Computed values

Within r²SCAN, Sn on a lattice site adjacent to the vacancy in Si (net spin 1 μB at charge -1 and 0 μB at charge -2) (remark: it has rearranged away from the named sites; one charge would lose its carrier to a band; such values missed their lab check) is found to have an emission FWHM at 0 K for hole capture in charge state -2 of 0.06 eV.
Within HISS, Zr on Hf's site next to a vacancy of O in monoclinic HfO2 (space group P21/c) (on the O site with 3 Hf neighbours at a mean 2.08 Å, net spin 1 μB at charge +1 and 0 μB at charge 0, in a metastable form at charge 0) (remark: such values missed their lab check) is found to have a free-to-bound emission linewidth at 0 K (electron capture in charge state +1) of 0.48 eV.